First-principles data

## MgZnO2 (Pmc21) with Sn on 6.25% of the Mg sites (1.3×10²¹ cm⁻³), ordered alloy, periodic array of neutral dopants, at the undoped r2SCAN lattice, site symmetry m
r²SCAN results
remark: not checked against measurements
mean bond distance between the tin atom and its first neighbours: 2.268 Å
minimum nearest-neighbor bond length d<sub>min</sub> of Sn: 2.120 Å
longest Sn nearest-neighbor bond length: 2.702 Å
deviation of the tin position from the ideal site: 0.14 Å
mean bond distance between the atom to be replaced and its first neighbours in the perfect host crystal: 1.964 Å

## Sn_B-doped cubic BN (F-43m) at 3.12% B-site occupancy (2.7×10^21 cm^-3), neutral impurities periodically arranged on sites of -43m symmetry, cell dimensions from r2SCAN for the undoped crystal
r²SCAN results
remark: not checked against measurements
mean bond distance between the tin atom and its first neighbours: 1.881 Å
deviation of the tin position from the ideal site: 0.00 Å
mean bond distance between the atom to be replaced and its first neighbours in the perfect host crystal: 1.563 Å